First-principles data

Calculations on Ag2HgSnS3Se (Cm) (-2% uniaxial strain along [010]) with DFT-r2SCAN yield a strain-induced change in total energy of 1.351 meV/atom and a σ (uniaxial, tension positive) of -0.847 GPa. With DFT-r2SCAN, we obtain for CdAlSbSe (No. 160) ((0001) plane strained biaxially by -2.4%) a strain-induced change in total energy of 11.62 meV/atom and a mean in-plane normal stress in the tension-positive convention of -2.661 GPa. With DFT-r2SCAN, we obtain for BaCu2O2 (No. 141) ([100], [001] shear strain component = +1.5%) a strain-induced change in total energy of 0.215 meV/atom and a stress in shear of 0.279 GPa. With LAK, we obtain for GaAlAsSb (R3m) (-3% biaxial strain in the (0001) plane) a strain-induced change in total energy of 20.22 meV/atom and a mean in-plane normal stress in the tension-positive convention of -4.324 GPa. With DFT-r2SCAN, we obtain for high-pressure clinoenstatite (magnesium metasilicate) (No. 15) (-2.25% biaxial (001) strain at constant perpendicular cell length) a strain-induced change in total energy of 10.10 meV/atom and a mean in-plane normal stress in the tension-positive convention of -7.589 GPa. Calculations on VPd2 (No. 71) (uniaxial [001] strain of -0.8%) with MEAM (force field) yield a strain-induced change in total energy of 0.574 meV/atom and a σ (uniaxial, tension positive) of -1.629 GPa. With DFT-r2SCAN, we obtain for CsAuZnSe2 (Cmme) (+2.25% shear strain between [001] and [100]) a strain-induced change in total energy of 0.632 meV/atom and a stress in shear of 0.308 GPa. With AM05, we obtain for Cs3KLi2P2 (No. 6) ([001], [010] shear strain component = +2.25%) a strain-induced change in total energy of 0.350 meV/atom and a stress in shear of 0.146 GPa. Calculations on Ag3SbO4 (P-43n) (+2% uniaxial strain along [110]) with PET-OMat-S (machine-learned potential) yield a strain-induced change in total energy of 0.225 meV/atom and a σ (uniaxial, tension positive) of 0.376 GPa. Calculations on CsKNa2Te2 (P4mm) (+2.4% biaxial strain in the (110) plane, other dimensions held) with DFT-PBEsol yield a strain-induced change in total energy of 4.927 meV/atom and a mean in-plane normal stress in the tension-positive convention of 0.831 GPa. Calculations on BaLaZn2Si2 (P-3m1) (+1% biaxial strain in the (0001) plane) with SevenNet-l3i5 (machine-learned potential) yield a strain-induced change in total energy of 1.480 meV/atom and a mean in-plane normal stress in the tension-positive convention of 0.946 GPa. Calculations on Cs3KAu2AsP (Pm) (-1% biaxial strain in the (001) plane) with DFT-PBEsol yield a strain-induced change in total energy of 0.364 meV/atom and a mean in-plane normal stress in the tension-positive convention of -0.177 GPa. With PET-OMAD-S+D3(BJ) (machine-learned potential), we obtain for 2H-WSe2 (P63/mmc) (+3.6% shear strain between [11-20] and [1-100]) a strain-induced change in total energy of 6.073 meV/atom and a stress in shear of 2.897 GPa. With DFT-r2SCAN, we obtain for SnTaNbO6 (No. 8) ((001) plane strained biaxially by -1%) a strain-induced change in total energy of 1.642 meV/atom and a mean in-plane normal stress in the tension-positive convention of -1.736 GPa. With r2SCAN+SOC, we obtain for Rb2Cu2HfS4 (C222) (-1.5% uniaxial strain along [001]) a strain-induced change in total energy of 1.217 meV/atom and a σ (uniaxial, tension positive) of -1.076 GPa. Calculations on alpha-PbO2-type SnO2 (Pbcn) (+2.4% biaxial strain in the (001) plane) with BLYP yield a strain-induced change in total energy of 11.18 meV/atom and a mean in-plane normal stress in the tension-positive convention of 5.820 GPa.